{"compound": "AgGaAl2", "space_group": "R-3m", "system": "(10-17) surface", "method": "DFT (r2SCAN)", "γ_surf [J/m2]": 0.73}